BaSiP2O8 (space group C2/m), pressure: 6 GPa by hybrid DFT (HSE06) -> calculated smallest direct gap 7.805 eV
InAl3Sb4 (space group P-43m), at 1 GPa by GW (G₀W₀@HSE06) -> calculated smallest direct gap 1.604 eV
SiSn (space group P-6m2) by hybrid DFT (HSE06) -> calculated smallest direct gap 0.714 eV
In2Al2As3Sb (space group R3m) by r2SCANh -> calculated smallest direct gap 0.399 eV